DFT results

We ran PBEsol + non-self-consistent spin-orbit coupling on rescaled r2SCAN geometries on a freestanding NW (wire axis ∥ [100], D = 1.48 nm) of HfSi₂ (space group Cmcm) (longitudinal transport at 300 K, one 39-atom Hf₁₃Si₂₆ unit per period) (remark: not checked against measurements; partly reconstructed from the ideal cut) and found that its ballistic Landauer conductance at μ − EF = -0.2 eV is 4.99 G₀, its ballistic Landauer conductance at μ − EF = -0.1 eV is 3.92 G₀, its ballistic Landauer conductance at μ − EF = +0.1 eV is 5.12 G₀ and its ballistic Landauer conductance at μ − EF = +0.2 eV is 5.49 G₀.

When a freestanding NW (wire axis ∥ [110], D = 0.43 nm) of HfN (space group Fm3̄m) (longitudinal transport at 300 K, one 4-atom Hf₂N₂ unit per period) is calculated with PBEsol on rescaled r2SCAN geometries (remark: not checked against measurements; another spin state competes), the ballistic Landauer conductance at μ − EF = -0.2 eV is 0.466 G₀, the ballistic Landauer conductance at μ − EF = -0.1 eV is 0.0128 G₀, the ballistic Landauer conductance at μ − EF = +0.1 eV is 0.0121 G₀ and the ballistic Landauer conductance at μ − EF = +0.2 eV is 0.370 G₀.

We ran r²SCAN on a freestanding NW (wire axis ∥ [110], D = 1.58 nm) of TiN (space group Fm3̄m) (longitudinal transport at 300 K, one 62-atom Ti₃₁N₃₁ unit per period) (remark: not checked against measurements; magnetic here, unlike the bulk, perhaps spuriously) and found that its ballistic Landauer conductance at μ − EF = -0.2 eV is 9.21 G₀, its ballistic Landauer conductance at μ − EF = -0.1 eV is 9.42 G₀, its ballistic Landauer conductance at μ − EF = +0.1 eV is 10.7 G₀ and its ballistic Landauer conductance at μ − EF = +0.2 eV is 12.1 G₀.

When a freestanding NW (wire axis ∥ [110], D = 0.86 nm) of Al₃Ti (space group I4/mmm) (D0₂₂ structure, 20 atoms per repeat, Al₁₅Ti₅, 300 K, current along the wire axis) is calculated with r²SCAN (remark: not checked against measurements; magnetic here, unlike the bulk, perhaps spuriously; a lower magnetic state may have been missed), the G_ball is 2.55 G₀, the ballistic conductance per unit area is 0.342 ×10¹⁵ S/m², the (G_bal/A)/(G_bal/A)_bulk is 0.693, the σ/σ_bulk in the constant relaxation time approximation with τ = τ_bulk is 0.419 and the percentage of ballistic conductance carried by majority-spin electrons is 49 %.

When a free-standing 1.08 nm diameter [2-1-10] nanowire of Ni2Al3 (space group P-3m1) (27 atoms per repeat, as Al16Ni11, 300 K, current along the wire) is calculated with PBEsol on rescaled r2SCAN geometries (remark: not checked against measurements), the ballistic Landauer conductance at μ − EF = -0.2 eV is 6.95 G₀, the ballistic Landauer conductance at μ − EF = -0.1 eV is 5.65 G₀, the ballistic Landauer conductance at μ − EF = +0.1 eV is 6.34 G₀ and the ballistic Landauer conductance at μ − EF = +0.2 eV is 5.70 G₀.

We ran r²SCAN on a freestanding NW (wire axis ∥ [100], D = 0.61 nm) of RhSi (space group Pnma) (longitudinal transport at 300 K, one 12-atom Rh₆Si₆ unit per period) (remark: not checked against measurements; magnetic here, unlike the bulk, perhaps spuriously; functionals differ widely on its moments; another spin state competes) and found that its ballistic Landauer conductance at μ − EF = -0.2 eV is 2.35 G₀, its ballistic Landauer conductance at μ − EF = -0.1 eV is 1.79 G₀, its ballistic Landauer conductance at μ − EF = +0.1 eV is 2.06 G₀ and its ballistic Landauer conductance at μ − EF = +0.2 eV is 2.00 G₀.

We ran r²SCAN on a freestanding NW (wire axis ∥ [110], D = 0.97 nm) of Al₃Hf (space group I4/mmm) (D0₂₂ structure, 24 atoms per repeat, Al₁₈Hf₆, 300 K, current along the wire axis) (remark: not checked against measurements) and found that its ballistic Landauer conductance at μ − EF = -0.2 eV is 2.57 G₀, its ballistic Landauer conductance at μ − EF = -0.1 eV is 4.00 G₀, its ballistic Landauer conductance at μ − EF = +0.1 eV is 4.94 G₀ and its ballistic Landauer conductance at μ − EF = +0.2 eV is 4.23 G₀.

When a freestanding NW (wire axis ∥ [100], D = 0.74 nm) of TaN (space group Fm3̄m) (longitudinal transport at 300 K, one 18-atom Ta₉N₉ unit per period) is calculated with PBEsol + non-self-consistent spin-orbit coupling on rescaled r2SCAN geometries (remark: not checked against measurements), the ballistic Landauer conductance at μ − EF = -0.2 eV is 5.98 G₀, the ballistic Landauer conductance at μ − EF = -0.1 eV is 6.00 G₀, the ballistic Landauer conductance at μ − EF = +0.1 eV is 5.91 G₀ and the ballistic Landauer conductance at μ − EF = +0.2 eV is 5.23 G₀.

We ran PBEsol on rescaled r2SCAN geometries on a free-standing 0.44 nm diameter [110] nanowire of Ru2Al3 (space group I4/mmm) (5 atoms per repeat, as Al3Ru2, 300 K, current along the wire) (remark: not checked against measurements; functionals differ widely on its moments; its moments gain little, and may vanish with more k-points) and found that its ballistic Landauer conductance at μ − EF = -0.2 eV is 2.57 G₀, its ballistic Landauer conductance at μ − EF = -0.1 eV is 1.37 G₀, its ballistic Landauer conductance at μ − EF = +0.1 eV is 1.69 G₀ and its ballistic Landauer conductance at μ − EF = +0.2 eV is 1.05 G₀.

When a freestanding NW (wire axis ∥ [101̄0], D = 0.74 nm) of Pd₂Al₃ (space group P3̄m1) (longitudinal transport at 300 K, one 20-atom Al₁₂Pd₈ unit per period) is calculated with PBEsol + non-self-consistent spin-orbit coupling on rescaled r2SCAN geometries (remark: not checked against measurements; partly reconstructed from the ideal cut; a lower structure may have been missed; very sensitive to the Fermi level), the G_ball is 2.55 G₀, the ballistic conductance per unit area is 0.457 ×10¹⁵ S/m², the (G_bal/A)/(G_bal/A)_bulk is 0.806 and the σ/σ_bulk in the constant relaxation time approximation with τ = τ_bulk is 0.392.